Task: estimate the HSE06 ΔSCF on r²SCAN+rVV10 geometries result for an O atom (in C2F3O2; bonded to C; accepting 2 H bonds from O) of reacted CF3COOH (split into C2F3O2 (on Al) and H (on O)) on am-Al₂O₃ with a surface OH concentration of 7.2 per nm² (adsorption density 0.90 nm⁻²) (remark: not checked against measurements; one small patch, and a learned potential made the glass; the surface is metastable, as it has a lower form; other products may be lower).
Answer: O 1s core-level shift with respect to C-bound O in gaseous CF₃COOH -1.71 eV

Task: estimate the ωB97M-V//ωB97X-D3(BJ) result for gaseous Cu(vtms) (name: (vinyltrimethylsilane)copper).
Answer: Cu 4s character of the excess-electron orbital in the fragmented anion 98 % and rms radius of the added electron's orbital after fragmentation of the anion 2.2 Å

Q: What does optB88-vdW//rev-vdW-DF2 give for the reaction Ni(CO)4(g) + 2 SiH4(g) → NiSi2(s) + 4 CO(g) + 4 H2(g) (remark: this method missed its lab check, putting depositions too far uphill)?
A: The reaction energy (electronic) is 1.64 eV, the free energy change of the reaction at 200 °C, 1 bar of each gas is -1.55 eV, the free energy change of the reaction at 300 °C, 1 bar of each gas is -2.15 eV and the free energy change of the reaction at 400 °C, 1 bar of each gas is -2.76 eV.

Task: estimate the ωB97M-V/C-PCM//B3LYP-D4 result for the aqueous-phase peracetic acid oxidation of the Ge-Si bond in a Ge(OH)₂F-SiH₃ cluster representing SiGe (3 extra explicit H2O, [etchant] = 1 M, multistep oxidation pathway) (remark: this method missed its lab check; the change with temperature is unreliable; a lower path may exist; ωB97M-V's barriers for Ge and SiGe are far above those from measured etch rates).
Answer: log10 of the Eyring rate constant per bond (s⁻¹) at 80 °C and 1 M etchant -0.3

Task: estimate the DLPNO-CCSD(T)/CBS//B3LYP-D4 plus ωB97M-V/SMD solvation with no outer waters result for the equilibrium in water between reactants [TaF₅(OH)]⁻ + HF and products [TaF₆]⁻ + H₂O (remark: not checked against measurements, and ωB97M-V/SMD's mean absolute error on binding constants is 8.1 log units).
Answer: decimal logarithm of the equilibrium constant K at 25 °C 7.5

Q: What does r²SCAN+rVV10 on rescaled rev-vdW-DF2 geometries give for Ag in place of one Si atom 1.5 Å below the Si-terminated IrSi(011) surface (axes b < a < c) (remark: the same calculation in rev-vdW-DF2 missed its lab check on pure metals; metastable, as the impurity lies lower away from the site)?
A: The substitutional energy of Ag at the Si site (μ_Ag and μ_Si from the pure solids) is 3.70 eV.

Q: What does LDA give for a bilayer of α-In2Se3 (fourfold side up) on α-In2Se3 (fourfold side down) in AbBcA BaCcB stacking (at +4% biaxial strain, sites lettered from the bottom, anions in capitals) (remark: not checked against measurements; rough, as the gap is nearly or fully closed)?
A: The interlayer distance between facing atomic planes is 2.653 Å, the electrostatic potential offset between vacuum plateaus (top minus bottom) is 41.2 mV, the rigid-layer shear mode frequency is 15.5 cm^-1, the rigid-layer breathing mode frequency is 25.0 cm^-1 and the avg. ESP at upper-layer atoms minus avg. ESP at lower-layer atoms is 43.0 mV.

Task: estimate the a collision-limit estimate on ωB97M-V//PBE0-D3(BJ) result for the gas-phase reaction [GaH2(OtBu)]2 → 2 GaH2(OtBu) (remark: not checked against measurements).
Answer: log10(k∞,max/s⁻¹) at 200 °C -1.5, log10(k∞,max/s⁻¹) at 300 °C 2.4 and log10(k∞,max/s⁻¹) at 400 °C 5.1

Task: estimate the HSE06 result for an arsenic dopant on a gallium site in gallium mononitride (GaN) (spin magnetic moments of 1 and 0 μB in charge states +1 and 0, respectively) (remark: one charge is never the lowest (negative U)).
Answer: configuration coordinate displacement ΔQ for the +1/0 transition 3.46 amu^½ Å and maximum atomic displacement between charge states +1 and 0 0.61 Å

Q: What does r²SCAN-D4//ωB97X-D3(BJ) give for the gas-phase dissociative electron attachment e⁻ + SiH(NHMe) → Si(NHMe) + H⁻ (remark: not checked against measurements)?
A: The thermochemical threshold at 0 K is 2.39 eV.

Task: estimate the HSE06 on r²SCAN geometries result for an O atom (bonded to 1 Ga and 3 Zn; to 1 Ga and 2 Zn without the defect; 3.70 Å from the defect) at an O vacancy (charge +2; the missing O was bonded to 1 In and 3 Zn; nearest metals Zn at 1.8 Å, Zn at 2.4 Å, Zn at 2.5 Å, Zn at 2.9 Å and In at 3.2 Å) in amorphous phase of In-Ga-Zn-O with 5:1:6 cation stoichiometry (remark: such values missed their lab check; a learned potential made the glass).
Answer: nuclear quadrupole coupling constant C_Q of ¹⁷O -3.86 MHz

Q: What does B2GP-PLYP-D3(BJ)//ωB97X-D3(BJ) give for dissociative attachment (e + LiH → Li + H⁻, gas phase) (remark: not checked against measurements)?
A: The thermochemical threshold at 0 K is 1.75 eV.

Q: What does r²SCAN+rVV10 give for atomic F adsorbed on diamond(100)-(2×1), with one H on each dimer atom (coverage 0.99 per nm², reacted: HF (with H from the surface, unbound))?
A: The Bader charge of the adsorbate, summed over its original atoms is -0.74 e, the vacuum level shift ΔE_vac due to adsorption is 0.79 eV and the unsigned net spin moment of the adsorbate by Hirshfeld population analysis is 0.08 Bohr magnetons.

Task: estimate the RPBE//r²SCAN+rVV10 result for the etch step (*Si)2(*SiCl)Si• + SF4(g) → (*Si)2(*SiCl)SiF + SF3(g) (the dangling bond taking F from SF4) on Cl-terminated Si(100)-(2×1), one Cl per dimer atom (1.18 nm² surface cell) (remark: not checked against measurements).
Answer: energy of adsorption before the reaction step (negative if bound) 0.57 eV, energy change of reaction, separated reactants to products after desorption -1.69 eV, energy change from the separated reactants to the products as adsorbed, desorption not included -1.59 eV and energy of the desorbed gaseous product relative to its adsorbed state -0.09 eV

Q: What does HSE06 give for a boron dopant on an indium site in indium monoarsenide (InAs) (zero net charge)?
A: The onsite force constant Φii of the boron atom along any direction is 8.6 eV/Å².

Task: estimate the r2SCAN result for an additional Cd atom in organosilicate glass (SiCOH) with a 25% fraction of CH₂ bridging groups (total cell charge 0, mean over cells of the lowest-energy site) (remark: this method missed its lab check; the glass is a bond-switching model).
Answer: minimum interatomic distance to Cd 3.26 Å